Computed values

Ru(0001)-(2×2) with 0.25 ML of O in hcp sites, surface Ru atom (bonded to 9 Ru, and to O and C of the adsorbate; 1.2 Å below the adsorbate-free surface's top heavy atom; one of 2 alike) beside reacted Cr(CO)6 (split into C5CrO5 (on Ru) and CO (on Ru)), adsorbate coverage of 0.99 per nm² / r2SCAN on r2SCAN+rVV10 geometries (remark: other products may be lower) / Bader charge of Ru (ground state) 0.19 e / Bader charge of Ru (with the core hole, counting its charge) -0.12 e